Computed values

titanium nitride in No. 225, interstitial He diffusion, at the highest saddle for diffusion in three dimensions, He next to 2 Ti and 2 N by r2SCAN => shortest He-Ti distance 1.76 Å, shortest He-N distance 1.80 Å, distance of He from the nearest ideal N site 1.50 Å, length of He's hop 2.12 Å